Computed values

Q: What does HSE03 give for Al2In2GaP5 (Pm) (remark: doubtful: it includes the strain energy of another functional's geometry)?
A: The energy of mixing from In4GaP5 and Al4GaP5 in the R3m structure is 4.353 meV/atom.